First-principles data

Within DFT-PBEsol, CuAl3(10-10) (P-3m1) (9.6 Å film) is found to have a surface energy of 0.77 J/m². Within LAK, an isolated sheet of lead bromide (Cmce) (3 layers) is found to have an ionization energy of 7.22 eV. CoCrSi2(001) (P2_1) (4.6 Å film) was studied in MACE-MPA-0 (machine-learned potential), where its surface energy equals 2.13 J/m². Within SevenNet-l3i5 (machine-learned potential), nickel tungstate(001) (P2/c) (4.9 Å film) is found to have a surface energy of 1.09 J/m².